Simulation summary

- tetragonal GaBP2 (P-4m2): PBEsol on HSE06 bands + spin-orbit coupling (remark: doubtful) basal-plane electron mobility at 300 K 989.3 cm²/(V s), c-axis μp at 300 K 813.0 cm²/(V s)